DFT results

Ba1 Pd2 Sn2 [No. 12], [100] axis strained uniaxially by +1.6% / r2SCAN / density of states within about 0.2 eV of the Fermi level: 0.516 states/eV per atom / energy relative to the unstrained cell: 0.821 meV/atom / uniaxial stress, positive in tension: 0.721 GPa
C2 Zr3 [No. 167] / LDA (VWN) / density of states within about 0.2 eV of the Fermi level: 0.596 states/eV per atom